First-principles data

YAgAs [P63/mmc] | DFT (PBEsol) | ρ × λ parallel to the c axis 10.82 10⁻¹⁶ Ω m²
kesterite-type ZnAg₂GeS₄ | hybrid DFT (HSE06) | calculated direct gap Eg,dir 2.158 eV [measured: ZnAg2GeS4 (tetragonal, I-42m): band gap = 2.5 eV]
SnCdPb₃S₅ [R3m], [0001] axis strained uniaxially by +1% | PET-OMat-S (machine-learned potential) (remark: without LO-TO splitting) | highest-frequency Γ mode without LO–TO splitting 241 cm⁻¹
GaGd₃C [Pm3̄m] | DFT (PBEsol) | a 4.842 Å | density ρ 8.097 g cm⁻³ | average nearest-neighbor distance 2.621 Å
PdZr₂ [I4/mmm], in the Ti₂Pd lattice | hybrid DFT (HSE06) | near-Fermi-level density of states (DOS, window half-width ≈ 0.2 eV) 0.362 states/eV per atom | average Fermi velocity 7.386 10⁵ m/s
Sn5Ge3 [P1] | DFT (r2SCAN) | frequency of the lowest Γ-point optical mode (negative values denote imaginary frequencies) 49.05 cm⁻¹
Ni₅Si [Cmmm] | MACE-MPA-0 (machine-learned potential) (remark: without LO-TO splitting) | highest-frequency Γ mode without LO–TO splitting 286 cm⁻¹
WP₄ [C2/c] | optB88-vdW | ΔHf -0.25 eV/atom